First-principles data

compound, case, functional, TS distance between the two Si atoms that become bonded [Å], d(H–Cl) at the TS (bond formed) [Å], "R(Si-H) in the transition-state geometry, bond broken [Å]", "R(Si-Cl) in the transition-state geometry, bond broken [Å]", lower bound on the imaginary vibrational wavenumber of the transition state [cm^-1]
Cl/Si(001)-(2×1) with rebonded SB-type steps, "reaction SiH4(g) + Cl* → SiH3* + HCl(g) (exchange with a surface group; the two bonds swap partners) at a surface Si atom that is rebonded to a step, 4.73 nm² cell", r2SCAN+rVV10, 2.57, 1.83, 1.74, 2.90, 554